Computed values

Ni3Sn2Sb2 [C2/m] / SevenNet-0 (machine-learned potential) / lowest Γ-point phonon frequency excluding acoustic modes (imaginary reported as negative) 61.26 1/cm
CdCl2 [P-4m2], sheet, 1 layer / LDA / ionization energy 8.1 eV
Ti$_2$Mo$_2$CN [Imm2, #44] / r²SCAN / DOS near E$_F$ (about ±0.2 eV) 0.782 states/eV per atom
Ge$_3$Br$_2$I$_4$ [P$\bar{3}$m1, #164], neutral I vacancy (site 2 of 2), 36-atom simulation cell / HSE06@PBE / calculated largest spacing between adjacent energy levels near the Fermi level 1.193 eV / calculated occupied-unoccupied gap 0.533 eV / total spin moment per cell 1 μB / maximum local spin moment 0.092 μB
AcH$_2$ [Fm$\bar{3}$m, #225], neutral Ac vacancy, 48-atom simulation cell / r2SCAN+D3(BJ) / DOS near E$_F$ (about ±0.4 eV) 0.264 states/eV per atom
(001)-oriented δ-HfN surface, 13.5-Å-thick slab / MACE-MPA-0 (machine-learned potential) / surface formation energy 1.4 J m⁻²
Ge7Sn3 [Imm2] / GFN1-xTB (tight binding) / polycrystalline transverse sound velocity 2.325 km s⁻¹ / Debye temperature from elastic constants 260.0 K
PbGeTi$_2$O$_6$ [I4mm, #107] / r²SCAN / formation energy from the elements -2.5 eV/atom